According to GGA-PBEsol, Ge substituting for S (site 3 of 3) in hexagonal Ga2S3 (P61) (1 in 18) has a substitution energy of 1.77 eV.

According to r2SCAN meta-GGA, Zn3Si2GeP6 (C2, #5) has a mean electron mass of 0.22 m_e.